Simulation summary

Q: What does AM05 give for monoclinic AuInS3 in Cc, monoclinic (+1.5% (001) biaxial strain, out-of-plane dimension fixed)?
A: The calculated Eg is 1.14 eV.

Q: What does PET-OMat-S (machine-learned potential) give for monoclinic Al2PAs in Cm, monoclinic?
A: The bulk modulus is 74 GPa.

Task: estimate the HSE06@PBE result for trigonal InNO4 in P3221, trigonal (under uniaxial strain of -3% in the [11-20] direction).
Answer: calculated Eg 3.37 eV

Q: What does DFT-LDA give for high quartz (SiO2)?
A: The energy per atom referenced to the P41212 structure is 4.85 meV atom⁻¹.

Task: estimate the r2SCAN meta-GGA result for tetragonal TiPbCaSrO6 in I-4, tetragonal (-1.5% isotropic strain within the (001) plane).
Answer: strain energy Es 4.869 meV atom⁻¹ and mean biaxial stress (tension positive) -4.141 GPa

Q: What does DFT (PBEsol) give for tetragonal In6P3As2Sb in P-4m2, tetragonal?
A: The unit cell dimension a is 4.284 angstrom, the c-axis length is 18.16 angstrom, the density is 5.249 g/cm^3, the mean nearest-neighbour (NN) spacing is 2.599 angstrom, the minimum distance from In to its nearest neighbors is 2.573 angstrom and the longest center-to-vertex distance in the In coordination polyhedron is 2.765 angstrom.

Task: estimate the LAK result for orthorhombic AlCuCoTi in Pmmm, orthorhombic (fixed TiCoPtAl cell).
Answer: calculated Eg 0.00 eV

Task: estimate the DFT (PBEsol) result for tetragonal GeSi5N8 in I-4, tetragonal (remark: doubtful).
Answer: harmonic mean of the directional hole effective masses 1.372 m_0

Task: estimate the DFT (PBEsol) result for tetragonal TiSnBa2O6 in P4mm, tetragonal (initial structure: Pm).
Answer: ΔHf -2.75 eV/atom

Task: estimate the PBE+U result for K3FeAs2O8 in C2/c.
Answer: atomic volume 15.2 Å^3/atom

Q: What does DFT-LDA give for TaNbC in P3m1?
A: The D(E) averaged from about 0.2 eV below to about 0.2 eV above EF is 0.327 states/eV per atom and the mean Fermi velocity ⟨vF⟩ is 3.392 10⁵ m/s.

Task: estimate the mBJ result for triclinic Al3In5N8 in P1, triclinic.
Answer: calculated minimum direct band gap 1.785 eV

Task: estimate the DFT (PBEsol) result for trigonal Pb9Sn3Si4 in P3m1, trigonal.
Answer: density 7.180 g/cm^3, mean nearest-neighbour (NN) spacing 2.738 angstrom, unit cell dimension a 4.500 angstrom, c-axis length 30.77 angstrom and average of the 4 shortest interatomic distances from the Pb site 2.884 angstrom

Q: What does PET-OMAD-S (machine-learned potential) give for monoclinic Nb2VHfN4 in P2/m, monoclinic (+1.6% (100) biaxial strain, out-of-plane dimension fixed)?
A: The strain energy Es is 10.97 meV atom⁻¹ and the mean biaxial stress (tension positive) is 10.32 GPa.

Q: What does r2SCAN meta-GGA give for orthorhombic Sn2AuSb2 in C222, orthorhombic (under uniaxial strain of -2.25% in the [100] direction)?
A: The D(E) averaged from about 0.2 eV below to about 0.2 eV above EF is 0.436 states/eV per atom.

Q: What does MACE-MPA-0 (machine-learned potential) give for trigonal ZnCdBeS3 in P3m1, trigonal?
A: The Voigt–Reuss–Hill shear modulus is 25.86 GPa, the isotropic Young's modulus in the Voigt–Reuss–Hill (VRH) scheme is 68.22 GPa, the elastic stiffness c11 is 94.55 GPa, the elastic stiffness c12 is 42.86 GPa, the elastic stiffness c13 is 38.52 GPa and the elastic stiffness c33 is 144.9 GPa.

Task: estimate the PET-OMAD-S (machine-learned potential) result for orthorhombic Ta2As3 in Pnma, orthorhombic.
Answer: ΔHf -0.38 eV/atom

Task: estimate the PET-OMat-S (machine-learned potential) result for cubic AgZr in Pm-3m, cubic.
Answer: energy per atom referenced to the P4/nmm structure 145.6 meV atom⁻¹

Task: estimate the DFT (PBEsol) result for trigonal MoVN2 in P-3m1, trigonal (+1.5% isotropic strain within the (0001) plane).
Answer: calculated Eg 0.00 eV

Task: estimate the DFT (PBE) result for orthorhombic AlGaIn2As4 in Pmm2, orthorhombic.
Answer: bulk modulus 54 GPa

Task: estimate the DFT (PBE) result for cubic InKCs2I6 in Fm-3m, cubic (+2.4% isotropic strain within the (001) plane).
Answer: calculated Eg 1.25 eV

Q: What does rev-vdW-DF2 give for tetragonal CdGeS2 in I4/mcm, tetragonal?
A: The D(EF) is 0.358 states/eV per atom.

Q: What does rigid-ion Morse (force field) give for Ba3Sn2TiO9 in P4/mmm?
A: The atomic volume is 13.6 Å^3/atom.

Q: What does DFT (PBE) give for trigonal V4CN3 in P3m1, trigonal?
A: The atomic volume is 10.9 Å^3/atom.